## CH$_{3}$C(CH$_{2}$)CH$_{3}$ adsorbed on the Hf/N termination of HfN(100)
rev-vdW-DF2 results
shortest C–Hf bond length between adsorbate and surface: 2.29 Å
longest C-C bond length in the adsorbate: 1.56 Å